Simulation summary

Co$_{2}$Pt$_{3}$Ni in P-3m1
functional: PET-OMat-S (machine-learned potential)
lowest ω$_{opt}$(Γ) (< 0 if imaginary): 68.06 cm^-1

Cs2CdPb in Cmcm
functional: PET-OMat-S (machine-learned potential)
cell volume per atom: 50.5 Å³/atom

zinc-blende InAs in F-43m, B substituting for In, 6.25% B
functional: r2SCANh
calculated widest band gap in the vicinity of the Fermi level: 0.597 eV
calculated HOMO-LUMO energy gap ΔE$_{HL}$: 0.597 eV
expt.: undoped InAs (F-43m): band gap = 0.36 eV (300 K)

Mg2ScZrAu2Ag2 in P-4m2, Ta substituting for Zr, 1 in 4
functional: M11-L
density of electronic states g(E) within roughly 0.4 eV on either side of the Fermi level: 0.501 states/eV per atom

Ti$_{5}$Mo$_{3}$Al$_{4}$N$_{4}$ in P3m1
functional: HSE12s
density of electronic states g(E) within roughly 0.4 eV on either side of the Fermi level: 0.420 states/eV per atom

In$_{2}$GaP$_{2}$Sb(100) surface in I-4m2, 10.5 Å film
functional: HISS
calculated E$_{g}$ (direct): 1.349 eV

ScCoFeGe2 in I-4m2, (100) surface, 7.7 Å film
functional: DFT-HSE06
remark: doubtful: it includes the strain energy of another functional's geometry
surface energy γ: 0.70 J/m2

Sr$_{2}$UNiO$_{6}$ in Fm-3m
functional: PET-OMat-S (machine-learned potential)
bulk modulus B: 117 GPa

LiCl$_{2}$ in P-1, sodium-on-lithium substitution, 1 in 8
functional: DFT-r2SCAN
remark: doubtful: it includes the strain energy of another functional's geometry
energy of substitution: 0.07 eV

Fe$_{2}$Pt$_{4}$Ni$_{5}$ in C2/m
functional: DFT-r2SCAN
density of electronic states g(E) within roughly 0.4 eV on either side of the Fermi level: 0.787 states/eV per atom
spin polarisation of the electronic states near the Fermi level: -55.46 %
maximum local spin moment: 3.310 μ_B

Pd$_{8}$AuSn$_{2}$ in Immm
functional: DFT-r2SCAN
heat of formation: -0.37 eV per atom

Hf$_{4}$GeC$_{2}$P in P-6m2, silicon-on-carbon substitution, 1 in 8
functional: DFT-HSE06
energy of substitution: 2.62 eV

α-Ta2C in P-3m1, Lu substituting for Ta, 1 in 18
functional: DFT-r2SCAN
unit cell dimension a: 3.125 Å
cell length c: 4.974 Å
doped-site bond distance d$_{avg}$, averaged over the 3 nearest neighbours: 2.315 Å
atomic volume change ΔΩ/Ω$_{0}$: 1.598 %

NaIrS2 in P-3m1, neutral Li interstitial, 36-atom cell
functional: DFT-PBEsol
calculated widest band gap in the vicinity of the Fermi level: 0.986 eV
calculated HOMO-LUMO energy gap ΔE$_{HL}$: 0.000 eV

Ir2CoZn in R3m, (11-20) surface, 6.7 Å film
functional: DFT-r2SCAN
density of electronic states g(E) within roughly 0.2 eV on either side of the Fermi level: 0.666 states/eV per atom
spin polarisation of the electronic states near the Fermi level: -22.28 %
maximum local spin moment: 2.176 μ_B

Zr$_{2}$SeTe$_{3}$ in Pm
functional: r2SCAN+D3(BJ)
bulk modulus B: 27 GPa